DFT results

Within HSE06, a pair made of O-site N and O-site N in monoclinic ZrO2 [P2_1/c, No. 14] (charge -1, spin 1/2, on the O site with 4 Zr at a mean 2.21 Å and the O site with 4 Zr at a mean 2.21 Å, about Ci symmetry, nucleus: O with 3 Zr at 2.04 to 2.13 Å, 2.97 Å from the atom with the most spin, mean of 2 alike) (remark: this charge is never the stable one) is found to have an isotropic hyperfine parameter a for ¹⁷O of -3.19 MHz, an electron–nuclear dipolar coupling constant T for ¹⁷O (A∥ = A_iso + 2T) of -1.26 MHz, an eQV_zz/h at the ¹⁷O nucleus of -0.61 MHz, an electric field gradient asymmetry parameter of 0.55, a N↑ − N↓ in the atom's Voronoi cell of 0.006 electrons and a site-projected net spin of p character (PAW sphere) of 0.005 electrons. Ti on Hf's site next to interstitial O in HfO2 [Pca21] (charge +1, spin 1/2, about C1 symmetry, nucleus: O with 1 Ti at 2.04 Å and 2 Hf at 2.04 to 2.17 Å, 2.43 Å from the atom with the most spin) was studied in r²SCAN on HSE06 geometries (remark: this charge is never the stable one; the electron may be partly the host's own; in a test radical the isotropic part was over 25% off the all-electron value), where its isotropic hyperfine parameter a for ¹⁷O equals -5.03 MHz and its electron–nuclear dipolar coupling constant T for ¹⁷O (A∥ = A_iso + 2T) equals -6.95 MHz. Within HSE06, Si on Al's site next to Zn on Al's site in α-Al2O3 [R-3c] (charge +1, spin 1/2, about C1 symmetry, nucleus: O with 4 Al at 1.85 to 1.99 Å, 5.92 Å from the atom with the most spin) is found to have an isotropic hyperfine parameter a for ¹⁷O of -3.90 MHz, an electron–nuclear dipolar coupling constant T for ¹⁷O (A∥ = A_iso + 2T) of -4.26 MHz, an eQV_zz/h at the ¹⁷O nucleus of 2.32 MHz, an electric field gradient asymmetry parameter of 0.39, a N↑ − N↓ in the atom's Voronoi cell of 0.024 electrons and a s-orbital spin population in the atom's PAW sphere of 0.001 electrons. A pair made of Hf-site W and Hf-site Al in HfZrO4 [Pc, No. 7] (polar orthorhombic phase, Hf and Zr in alternate (001) planes, charge -2, spin 3/2, about C1 symmetry, nucleus: O with 1 Al at 1.87 Å and 2 Zr at 2.01 to 2.15 Å, 3.06 Å from the atom with the most spin) was studied in r²SCAN on HSE06 geometries (remark: in a test radical the isotropic part was over 25% off the all-electron value), where its isotropic hyperfine parameter a for ¹⁷O equals -5.50 MHz and its electron–nuclear dipolar coupling constant T for ¹⁷O (A∥ = A_iso + 2T) equals -1.40 MHz.